Formula & Space group & Theory & Volumetric mass density [g/cm³] & ΔE vs. competing phases [meV/atom] & Cohesive energy per atom [eV per atom] \\
\hline
rhombohedral ordered Sc$_{2}$Sn$_{0.125}$Si$_{1.875}$O$_{7}$ & R$\bar{3}$c & r2SCAN & 4.37 & 80 & 6.69 \\